First-principles data

According to PET-OMat-S (machine-learned potential), rhombohedral In4Al2N3AsP2 (R3, no. 146) has an elastic Debye temperature of 286.3 K. At the DFT (PBEsol) level, Rh3Ga2S2 (R-3m) shows an elastic Debye temperature of 378.3 K.